compound & symmetry & functional & atomic volume [Å³/atom] \\
\hline
Zr$_{4}$CN$_{3}$ & Cmmm & r²SCAN+SOC & 12.3 \\